Computed values

NiAl8Ge (P4/mmm, tetragonal), spin-orbit: if heavy by r²SCAN -> logarithmic average phonon frequency ω_log in r2SCAN, including any spin-orbit correction 17.9 meV, clean-limit London penetration depth (r2SCAN, with any spin-orbit correction) 33 nm, ξ_clean (r²SCAN, incl. spin-orbit coupling correction, if any) 757 nm, relative spread of the superconducting gap over the Fermi surface (r2SCAN, with any SOC correction) 64 %, r2SCAN λ⟨ω²⟩ with spin-orbit correction where applied 281 meV²
V4C3 (Cmmm, orthorhombic), spin-orbit: if heavy by r²SCAN -> logarithmic average phonon frequency ω_log in r2SCAN, including any spin-orbit correction 35.8 meV, clean-limit London penetration depth (r2SCAN, with any spin-orbit correction) 61 nm, ξ_clean (r²SCAN, incl. spin-orbit coupling correction, if any) 115 nm, relative spread of the superconducting gap over the Fermi surface (r2SCAN, with any SOC correction) 74 %, r2SCAN λ⟨ω²⟩ with spin-orbit correction where applied 1024 meV²
ScGe2 (Cmcm, orthorhombic), spin-orbit: if heavy by r²SCAN -> logarithmic average phonon frequency ω_log in r2SCAN, including any spin-orbit correction 16.7 meV, clean-limit London penetration depth (r2SCAN, with any spin-orbit correction) 43 nm, ξ_clean (r²SCAN, incl. spin-orbit coupling correction, if any) 565 nm, relative spread of the superconducting gap over the Fermi surface (r2SCAN, with any SOC correction) 43 %, r2SCAN λ⟨ω²⟩ with spin-orbit correction where applied 187 meV²
Sc3ZrN3 (Cm, monoclinic), spin-orbit: if heavy by r²SCAN -> logarithmic average phonon frequency ω_log in r2SCAN, including any spin-orbit correction 31.3 meV, clean-limit London penetration depth (r2SCAN, with any spin-orbit correction) 77 nm, ξ_clean (r²SCAN, incl. spin-orbit coupling correction, if any) 134 nm, relative spread of the superconducting gap over the Fermi surface (r2SCAN, with any SOC correction) 144 %, r2SCAN λ⟨ω²⟩ with spin-orbit correction where applied 763 meV²
Ba9O8 (I4/mmm, tetragonal), spin-orbit: if heavy by r²SCAN -> logarithmic average phonon frequency ω_log in r2SCAN, including any spin-orbit correction 16.3 meV, r2SCAN λ⟨ω²⟩ with spin-orbit correction where applied 118 meV²
Cu3SiH (Pm-3m, cubic), spin-orbit: if heavy by r²SCAN -> logarithmic average phonon frequency ω_log in r2SCAN, including any spin-orbit correction 20.7 meV, clean-limit London penetration depth (r2SCAN, with any spin-orbit correction) 35 nm, ξ_clean (r²SCAN, incl. spin-orbit coupling correction, if any) 356 nm, relative spread of the superconducting gap over the Fermi surface (r2SCAN, with any SOC correction) 70 %, r2SCAN λ⟨ω²⟩ with spin-orbit correction where applied 1039 meV²
Zr8Tc (R-3, rhombohedral), spin-orbit: if heavy by r²SCAN -> logarithmic average phonon frequency ω_log in r2SCAN, including any spin-orbit correction 5.6 meV, clean-limit London penetration depth (r2SCAN, with any spin-orbit correction) 102 nm, ξ_0 (clean limit) 9 nm, relative spread of the superconducting gap over the Fermi surface (r2SCAN, with any SOC correction) 21 %, r2SCAN λ⟨ω²⟩ with spin-orbit correction where applied 208 meV²
Rh2B (Pbcn, orthorhombic), spin-orbit: if heavy by r²SCAN -> logarithmic average phonon frequency ω_log in r2SCAN, including any spin-orbit correction 14.7 meV, clean-limit London penetration depth (r2SCAN, with any spin-orbit correction) 60 nm, ξ_clean (r²SCAN, incl. spin-orbit coupling correction, if any) 730 nm, r2SCAN λ⟨ω²⟩ with spin-orbit correction where applied 263 meV²